Calculated properties

| compound | symmetry | method | average electron effective mass [m_0] |
|---|---|---|---|
| Rb2HOCl | P2_1/m | PBEsol | 0.42 |
| CsNaTe | P-6m2 | MS-B86bl | 0.29 |